Calculated properties

We ran r²SCAN on an O atom (bonded to 1 Ga and 2 Zn at 1.87 to 1.93 Å) in a-InGaZnO₄ obtained at a quenching rate of 270 K ps⁻¹ (pristine structure from quench run 8) (remark: such values missed their lab check; a learned potential made the glass) and found that its ¹⁷O QCC (C_Q) is 4.22 MHz and its asymmetry η_Q of the quadrupole coupling tensor is 0.52.